DFT results

r2SCAN+U gives V3Ni2AgCa2O12 (space group P2_1/c) a bulk modulus of 99 GPa.
r2SCAN+U gives NiPbO2 (space group C2/c) a bulk modulus of 27 GPa.